Calculated properties

Formula	System	Functional	Remark	Result
reaction Ir(acac)3(g) + 9 H2O(g) → Ir(s) + 15 CO(g) + 39/2 H2(g)	acac: acetylacetonate	rev-vdW-DF2	this method missed its lab check, putting depositions too far uphill	electronic energy change of the reaction, ΔE 23.99 eV; reaction free energy at 200 °C with each gas at 1 bar 3.31 eV; reaction free energy at 300 °C with each gas at 1 bar -0.04 eV; reaction free energy at 400 °C with each gas at 1 bar -3.41 eV
bare TiN(100) modified by 3:1 Cl-for-N replacement (2.8/nm²)	recoil ejection of TiCl4 from the surface, outward-normal kick to the whole TiCl4 group incl. shared ligands, 1 Ti-N and 4 Cl-Ti bonds to the surface, Ti 0.48 Å below the highest atom, 0.71 nm² cell, 0 K, one trajectory, 8.415 eV recoil	r²SCAN molecular dynamics	-	TiCl4 displacement along the outward normal at t = 19.22 fs 0.530 Å; TiCl4 displacement along the outward normal at t = 41.68 fs 1.04 Å; TiCl4 displacement along the outward normal at t = 66.94 fs 1.51 Å; TiCl4 displacement along the outward normal at t = 100.62 fs 2.01 Å; TiCl4 displacement along the outward normal at t = 139.92 fs 2.51 Å
unpassivated (110) face of rutile-structured SnO2	ordered monolayer of the phosphonic acid C7H9O3P (R-PO(OH)2 → RPO3H* + H*, R = benzyl, H* on a surface anion)	optB88-vdW on rev-vdW-DF2 geometries	this kind of calculation missed its lab check; sensitive to the slab's thickness; at one density or more, not every molecule is bonded to the surface; at one density or more, a proton has passed between the heads, so the equation gives their average form; at one density or more, protons moved, so the layer isn't quite the equation's product	grafting density giving the lowest per-molecule energy (of 2.33, 3.11 and 4.66) 2.33 molecules/nm²
clean Ru(0001)	one impact of a neutral 35 eV Ar atom, normally incident on a substrate at 0 K, aimed 0.1 Å off the outermost ruthenium atom, along a line 0.10 Å from top-layer ruthenium and 1.48 Å from ruthenium 2.0 Å beneath the top, depths from the outermost substrate atom, negative on the vacuum side	r²SCAN molecular dynamics	one trajectory, not a mean	projectile's kinetic energy 34.6 fs into the simulation 8.05 eV; projectile's kinetic energy 44.6 fs into the simulation 9.23 eV; projectile's kinetic energy 54.3 fs into the simulation 9.47 eV; projectile's kinetic energy 63.9 fs into the simulation 9.49 eV